Calculated properties

When the sublimation Ga2(C7H10F6NO2)2(Me)4(s) → Ga2(C7H10F6NO2)2(Me)4(g) (C7H10F6NO2 has SMILES COCCNCC([O-])(C(F)(F)F)C(F)(F)F) (molecular crystal, space group P21/c, Z = 2 in the primitive cell, hypothetical structure based on the In analogue) is calculated with PBE0-D4//rev-vdW-DF2 (remark: the same calculation in rev-vdW-DF2 missed its lab check on differences between like compounds; the molecule's bonds changed as the crystal relaxed, so its structure may be wrong; the molecule's bonding changes as it leaves the crystal), the energy of sublimation in the static-lattice approximation is 145.5 kJ mol⁻¹, the latent heat of sublimation at 298 K, estimated by subtracting 2RT from the static energy is 140.5 kJ mol⁻¹ and the dispersion component (D4) of the static energy of sublimation is 130.9 kJ mol⁻¹.

We ran rev-vdW-DF2 on solid Pd(C8H8F6NO2)2 (C8H8F6NO2 has SMILES COCCN=C(C=C([O-])C(F)(F)F)C(F)(F)F) (molecular crystal in P-1 with Z = 2 in the primitive cell, ordered approximant of a disordered structure) (remark: this method missed its lab check on differences between like compounds; this functional's sublimation energies depend on the pseudopotentials) and found that its energy of sublimation in the static-lattice approximation is 139.7 kJ mol⁻¹, its latent heat of sublimation at 298 K, estimated by subtracting 2RT from the static energy is 134.7 kJ mol⁻¹, its ΔE (crystal → unrelaxed gas-phase molecules) is 150.1 kJ mol⁻¹ and its monomer relaxation energy E(optimized) − E(crystal geometry) is -10.4 kJ mol⁻¹.

We ran r2SCAN+rVV10//rev-vdW-DF2 on solid Rh(C5Me5)(cod) (molecular crystal, space group P21/c, Z = 4 in the primitive cell, hypothetical structure based on the Co analogue) (remark: the same calculation in rev-vdW-DF2 missed its lab check on differences between like compounds) and found that its energy of sublimation in the static-lattice approximation is 117.0 kJ mol⁻¹ and its sublimation enthalpy ΔH_sub at 298 K is 111.9 kJ mol⁻¹.

When solid Mo(C5H4tBu)2(Se2) (molecular crystal, space group P21/c, Z = 4 in the primitive cell) is calculated with PBE0-D4//rev-vdW-DF2 (remark: the same calculation in rev-vdW-DF2 missed its lab check on differences between like compounds), the energy of sublimation in the static-lattice approximation is 135.6 kJ mol⁻¹, the latent heat of sublimation at 298 K, estimated by subtracting 2RT from the static energy is 130.6 kJ mol⁻¹ and the dispersion component (D4) of the static energy of sublimation is 128.1 kJ mol⁻¹.

When solid Hf(C5H4SiMe3)(C7H7) (C5H4SiMe3 has SMILES C[Si](C)(C)c1cc[cH-]c1, C7H7 has SMILES C1=CC=C[CH-]C=C1) (molecular crystal, space group P21/c, 4 formula units per primitive cell, hypothetical packing copied from the Zr analogue) is calculated with r2SCAN+rVV10//rev-vdW-DF2 (remark: the same calculation in rev-vdW-DF2 missed its lab check on differences between like compounds), the energy of sublimation in the static-lattice approximation is 122.0 kJ mol⁻¹ and the sublimation enthalpy ΔH_sub at 298 K is 116.4 kJ mol⁻¹.

We ran r2SCAN+rVV10//rev-vdW-DF2 on the sublimation 1/2 Ga2Cl4H2(s) → GaCl2H(g) (molecular crystal, space group C2/c, 2 formula units per primitive cell) (remark: the same calculation in rev-vdW-DF2 missed its lab check on differences between like compounds) and found that its energy of sublimation in the static-lattice approximation is 99.1 kJ mol⁻¹ and its sublimation enthalpy ΔH_sub at 298 K is 93.7 kJ mol⁻¹.

We ran r2SCAN-D4//rev-vdW-DF2 on solid Ga(C7H13N2)(Me)2 (C7H13N2 has SMILES CN=C(C)C=C(C)[N-]C) (molecular crystal, space group Pmmn, 2 formula units per primitive cell, hypothetical packing copied from the Al analogue) (remark: the same calculation in rev-vdW-DF2 missed its lab check on differences between like compounds) and found that its energy of sublimation in the static-lattice approximation is 98.0 kJ mol⁻¹, its sublimation enthalpy ΔH_sub at 298 K is 92.8 kJ mol⁻¹ and its dispersion component (D4) of the static energy of sublimation is 56.9 kJ mol⁻¹.

We ran r2SCAN+rVV10//rev-vdW-DF2 on the sublimation In2(C5H9O2)2(Et)4(s) → In2(C5H9O2)2(Et)4(g) (C5H9O2 has SMILES [O-]CC1CCCO1) (molecular crystal, space group P21/c, Z = 4 in the primitive cell, hypothetical structure based on the Al analogue) (remark: the same calculation in rev-vdW-DF2 missed its lab check on differences between like compounds) and found that its energy of sublimation in the static-lattice approximation is 134.9 kJ mol⁻¹ and its latent heat of sublimation at 298 K, estimated by subtracting 2RT from the static energy is 129.9 kJ mol⁻¹.

When the sublimation of 2 mol of solid AlCl3 to 1 mol of gaseous Al2Cl6 (layer lattice, sp. gr. C2/m, primitive-cell Z = 2) is calculated with r2SCAN-D4//rev-vdW-DF2 (remark: the same calculation in rev-vdW-DF2 missed its lab check on differences between like compounds), the energy of sublimation in the static-lattice approximation is 117.9 kJ mol⁻¹ and the sublimation enthalpy ΔH_sub at 298 K is 114.1 kJ mol⁻¹.

We ran r2SCAN+rVV10//rev-vdW-DF2 on solid Co(C5Me5)(cod) (molecular crystal, space group P21/c, 4 formula units per primitive cell) (remark: the same calculation in rev-vdW-DF2 missed its lab check on differences between like compounds) and found that its energy of sublimation in the static-lattice approximation is 115.8 kJ mol⁻¹ and its latent heat of sublimation at 298 K, estimated by subtracting 2RT from the static energy is 110.8 kJ mol⁻¹.

We ran PBE0-D4//rev-vdW-DF2 on the sublimation 1/2 La2(C4H14NSi2)6(s) → LaC12H42N3Si6(g) (C4H14NSi2 has SMILES C[SiH](C)[N-][SiH](C)C) (molecular crystal, space group P-1, Z = 2 in the primitive cell) (remark: the same calculation in rev-vdW-DF2 missed its lab check on differences between like compounds) and found that its energy of sublimation in the static-lattice approximation is 170.5 kJ mol⁻¹ and its sublimation enthalpy ΔH_sub at 298 K is 163.7 kJ mol⁻¹.

We ran PBE0-D4//rev-vdW-DF2 on the sublimation Ga2(C7H17N2)2Cl2H2(s) → Ga2(C7H17N2)2Cl2H2(g) (C7H17N2 has SMILES CN(C)CC(C)(C)C[NH-]) (molecular crystal, space group P21/c, Z = 2 in the primitive cell) (remark: the same calculation in rev-vdW-DF2 missed its lab check on differences between like compounds) and found that its energy of sublimation in the static-lattice approximation is 135.7 kJ mol⁻¹, its latent heat of sublimation at 298 K, estimated by subtracting 2RT from the static energy is 130.7 kJ mol⁻¹ and its dispersion component (D4) of the static energy of sublimation is 137.8 kJ mol⁻¹.

When the sublimation Cu4(C3F5O2)4(s) → Cu4(C3F5O2)4(g) (C3F5O2 has SMILES O=C([O-])C(F)(F)C(F)(F)F) (molecular crystal, space group P-1, 2 formula units per primitive cell, an ordered model of a disordered crystal) is calculated with r2SCAN-D4//rev-vdW-DF2 (remark: the same calculation in rev-vdW-DF2 missed its lab check on differences between like compounds; the crystal's bond lengths may be wrong, to judge by measurements), the energy of sublimation in the static-lattice approximation is 180.3 kJ mol⁻¹, the sublimation enthalpy ΔH_sub at 298 K is 176.7 kJ mol⁻¹ and the dispersion component (D4) of the static energy of sublimation is 100.0 kJ mol⁻¹.

We ran PBE0-D4//rev-vdW-DF2 on solid Mg(C2H12B2N)2(thf) (C2H12B2N has SMILES [BH3-][N+]([BH3-])(C)C) (molecular crystal, space group Cc, 2 formula units per primitive cell) (remark: the same calculation in rev-vdW-DF2 missed its lab check on differences between like compounds) and found that its energy of sublimation in the static-lattice approximation is 103.5 kJ mol⁻¹, its latent heat of sublimation at 298 K, estimated by subtracting 2RT from the static energy is 98.6 kJ mol⁻¹ and its dispersion component (D4) of the static energy of sublimation is 98.3 kJ mol⁻¹.

We ran r2SCAN-D4//rev-vdW-DF2 on solid Ti(C5Me5)(C3H3N2)3 (C3H3N2 has SMILES c1cn[n-]c1) (molecular crystal, space group C2/c, Z = 4 in the primitive cell) (remark: the same calculation in rev-vdW-DF2 missed its lab check on differences between like compounds) and found that its energy of sublimation in the static-lattice approximation is 131.8 kJ mol⁻¹, its latent heat of sublimation at 298 K, estimated by subtracting 2RT from the static energy is 126.9 kJ mol⁻¹ and its dispersion component (D4) of the static energy of sublimation is 84.2 kJ mol⁻¹.

When the solid phase of Ga(NH3)Cl3 (molecular crystal, space group Pbca, 8 formula units per primitive cell, hypothetical packing copied from the Al analogue) is calculated with r2SCAN+rVV10//rev-vdW-DF2 (remark: the same calculation in rev-vdW-DF2 missed its lab check on differences between like compounds; a free molecule has an imaginary mode), the energy of sublimation in the static-lattice approximation is 115.8 kJ mol⁻¹ and the sublimation enthalpy ΔH_sub at 298 K is 110.8 kJ mol⁻¹.

We ran rev-vdW-DF2 on solid In(C9H19N2)2Cl (C9H19N2 has SMILES CCC(=NC(C)C)[N-]C(C)C) (molecular crystal, space group C2/c, Z = 2 in the primitive cell, hypothetical structure based on the Al analogue) (remark: this method missed its lab check on differences between like compounds; this functional's sublimation energies depend on the pseudopotentials) and found that its energy of sublimation in the static-lattice approximation is 130.9 kJ mol⁻¹, its latent heat of sublimation at 298 K, estimated by subtracting 2RT from the static energy is 126.0 kJ mol⁻¹, its ΔE (crystal → unrelaxed gas-phase molecules) is 136.7 kJ mol⁻¹ and its monomer relaxation energy E(optimized) − E(crystal geometry) is -5.7 kJ mol⁻¹.

When solid Ga(C5H7O3)3 (C5H7O3 has SMILES COC(=O)C=C(C)[O-]) (molecular crystal, space group P-1, Z = 2 in the primitive cell, hypothetical structure based on the Al analogue) is calculated with PBE0-D4//rev-vdW-DF2 (remark: the same calculation in rev-vdW-DF2 missed its lab check on differences between like compounds), the energy of sublimation in the static-lattice approximation is 133.0 kJ mol⁻¹, the latent heat of sublimation at 298 K, estimated by subtracting 2RT from the static energy is 128.0 kJ mol⁻¹ and the dispersion component (D4) of the static energy of sublimation is 131.3 kJ mol⁻¹.

We ran rev-vdW-DF2 on the sublimation Ga2(NHtBu)2Cl4(s) → Ga2(NHtBu)2Cl4(g) (molecular crystal, space group P21/c, Z = 2 in the primitive cell) (remark: this method missed its lab check on differences between like compounds; this functional's sublimation energies depend on the pseudopotentials) and found that its energy of sublimation in the static-lattice approximation is 122.7 kJ mol⁻¹, its sublimation enthalpy ΔH_sub at 298 K is 118.9 kJ mol⁻¹, its ΔE (crystal → unrelaxed gas-phase molecules) is 127.2 kJ mol⁻¹ and its monomer relaxation energy E(optimized) − E(crystal geometry) is -4.5 kJ mol⁻¹.

When the reaction Ga2I6(cr) = Ga2I6(g) (molecular crystal, space group P21/c, Z = 2 in the primitive cell) is calculated with r2SCAN-D4//rev-vdW-DF2 (remark: the same calculation in rev-vdW-DF2 missed its lab check on differences between like compounds), the energy of sublimation in the static-lattice approximation is 103.6 kJ mol⁻¹, the sublimation enthalpy ΔH_sub at 298 K is 98.7 kJ mol⁻¹ and the dispersion component (D4) of the static energy of sublimation is 68.9 kJ mol⁻¹.

When the sublimation Zn2(C8H18NO)2(Et)2(s) → Zn2(C8H18NO)2(Et)2(g) (C8H18NO has SMILES CC(CC(C)(C)[O-])N(C)C) (P-1 molecular crystal with 1 formula unit in the primitive unit cell) is calculated with PBE0-D4//rev-vdW-DF2 (remark: the same calculation in rev-vdW-DF2 missed its lab check on differences between like compounds), the energy of sublimation in the static-lattice approximation is 117.6 kJ mol⁻¹, the sublimation enthalpy ΔH_sub at 298 K is 114.1 kJ mol⁻¹ and the dispersion component (D4) of the static energy of sublimation is 131.1 kJ mol⁻¹.

We ran rev-vdW-DF2 on solid Y(iPr-guan)3 (molecular crystal, space group P-1, Z = 2 in the primitive cell) (remark: this method missed its lab check on differences between like compounds; this functional's sublimation energies depend on the pseudopotentials) and found that its energy of sublimation in the static-lattice approximation is 150.9 kJ mol⁻¹, its sublimation enthalpy ΔH_sub at 298 K is 147.5 kJ mol⁻¹, its ΔE (crystal → unrelaxed gas-phase molecules) is 160.6 kJ mol⁻¹ and its monomer relaxation energy E(optimized) − E(crystal geometry) is -9.7 kJ mol⁻¹.

When solid Pb(C9H10NS2)2 (C9H10NS2 has SMILES CN(Cc1ccccc1)C(=S)[S-]) (molecular crystal, space group P2/c, Z = 2 in the primitive cell) is calculated with rev-vdW-DF2 (remark: this method missed its lab check on differences between like compounds; this functional's sublimation energies depend on the pseudopotentials), the energy of sublimation in the static-lattice approximation is 208.4 kJ mol⁻¹, the latent heat of sublimation at 298 K, estimated by subtracting 2RT from the static energy is 203.5 kJ mol⁻¹, the ΔE (crystal → unrelaxed gas-phase molecules) is 230.6 kJ mol⁻¹ and the monomer relaxation energy E(optimized) − E(crystal geometry) is -22.1 kJ mol⁻¹.

When the sublimation 1/2 Mg2(iPr-amd)4(s) → MgC16H34N4(g) (molecular crystal, space group C2/c, Z = 2 in the primitive cell) is calculated with PBE0-D4//rev-vdW-DF2 (remark: the same calculation in rev-vdW-DF2 missed its lab check on differences between like compounds), the energy of sublimation in the static-lattice approximation is 122.2 kJ mol⁻¹ and the latent heat of sublimation at 298 K, estimated by subtracting 2RT from the static energy is 117.2 kJ mol⁻¹.